Simulation summary

When the (100) facet of Ga2Ti2Y (space group #139) (4.0 Å slab) is calculated with HISS (remark: doubtful: it includes the strain energy of another functional's geometry), the surface energy is 1.60 J/m².